Computed values

Compound; Space group; Theory; net magnetic moment μ [Bohr magnetons per atom]
NaPuBr6; R-3; r2SCAN+U; 0.00
Pb2FeO5; Cmcm; r2SCAN+U; 0.00
ZrCoGa2; I4mm; r²SCAN; 0.00
K4LiNp3O12; I4/mmm; r2SCAN+U; 0.00
ScAl; Pbcm; r²SCAN; 0.12
BiCrTeO6; P-31c; r2SCAN+U; 0.00
Ba4PuN5; I4; r²SCAN; 0.00
LaNpBr6; P-6; r2SCAN+U; 0.50
fresnoite-type Cs2V3O8; -; r2SCAN+U; 0.08
Tl4MnSc3Se8; R-3m; r2SCAN+rVV10; 0.27
MnPd7; Fm-3m; r²SCAN; 0.80
Na3Y2US6; C2/m; r²SCAN; 0.00